Simulation summary

GGA-PBEsol gives Zn3Se2Te [Pmm2] a transverse speed of sound in a polycrystal of 2.208 km/s and an elastic Debye temperature of 254.2 K.